Compound, Space group, System, Theory, Remark, Result, expt.
tetragonal TiSi3C4, P-4m2, pressure: 4 GPa, HSE06 hybrid DFT, -, theoretical lowest direct bandgap 2.235 eV, -
trigonal Sc2MnNi2Sn, P-3m1, -, v2-sregTM, -, magnetic moment per atom 0.68 μ_B/atom, -
tetragonal CoMn3Ni4, P4/mmm, +2.4% [110] uniaxial strain, DFT (PBEsol), not the ground state, mean transverse normal strain -0.808 %, -
NaICl2, P63/mmc, -, r2SCAN meta-GGA, -, mh* (harmonic average over directions) 1.240 mₑ, -
tetragonal LiIn5, P4/mmm, -, HSE06 hybrid DFT, doubtful: it relaxed to a cell whose proportions differ from the given one's by over 8%, formation energy -0.10 eV/atom, -
B11 TiAg, P4/nmm, -, PET-MAD-S 1.6 (machine-learned potential), -, lowest zone-center optical phonon frequency (negative if imaginary) 98.88 cm⁻¹, -
monoclinic NbCdBr4, C2/m, cell parameters taken from NbCdI4, LAK, -, theoretical E_gap 0.00 eV, -
CaRh3GaGe, P-6m2, -, r2SCAN meta-GGA, -, formation energy -0.73 eV/atom, -
rhombohedral Ba6MgZnO8, R32, -, DFT (PBEsol), without LO-TO splitting, top zone-centre optical mode 635 cm⁻¹, -
tetragonal zirconium titanate, I-4m2, -, r2SCAN+D3(BJ)-ATM, -, cell volume per atom 12.8 Å3/atom, -
Ga2Al2N3As, Cmm2, -, r2SCAN meta-GGA, -, formation energy -0.64 eV/atom, -
orthorhombic BaSnZnSb2, Cmc2_1, -, PET-OMAD-S (machine-learned potential), without LO-TO splitting, top zone-centre optical mode 147 cm⁻¹, -
Cd3Se2Te, Imm2, -, B3LYP, -, cell volume per atom 32.5 Å3/atom, -
Cd2Zn3O5, R-3m, on the lattice of Mg2Zn3O5, r2SCAN meta-GGA, -, theoretical E_gap 1.13 eV, "Cd0.4Zn0.6O (alloy, wurtzite, P63mc): optical gap 2.95 eV (direct, electrodeposited polycrystalline film, optical transmission)"
CaLaSi2, Cmcm, on the lattice of BaLaSi2, r2SCAN+D3(BJ), -, density of states within about 0.2 eV of the Fermi energy 0.464 states/eV per atom, -
trigonal Ba2Ag, P-3m1, -, r2SCAN meta-GGA, -, ρ(300 K) 53.0 micro-ohm cm, -